With N12, we obtain for Sr6AsP3 [Cm] (remark: doubtful: it includes the strain energy of another functional's geometry) a ΔE_mix vs. P-3m1 Sr3P2 and P-3m1 Sr3As2 of 3.180 meV/atom.